MgTiIrGa (F-43m) was studied in DFT-PBEsol (remark: doubtful), where its mean electronic relative permittivity equals 21.33 and its long-wavelength refractive index (mean over directions) equals 4.619. Within HSE12s, V2MoCr (F-43m) (+3% biaxial strain parallel to (001)) is found to have a density of states within about 0.2 eV of the Fermi level of 0.789 states/eV per atom, a mean Fermi velocity of 5.264 10⁵ m/s, an energy relative to the unstrained cell of 26.06 meV/atom and a mean in-plane stress, positive in tension of 11.27 GPa.